Calculated properties

[ωB97M-V//ωB97X-D3(BJ)] gaseous RuMeCl⁺, cation of: chloro(methyl)ruthenium: ground state multiplicity M = 4
[B2GP-PLYP-D3(BJ)//ωB97X-D3(BJ)] gas-phase dissociation AsH2(tBu) → AsH(tBu) + H (remark: not checked against measurements): bond dissociation energy at 0 K = 3.02 eV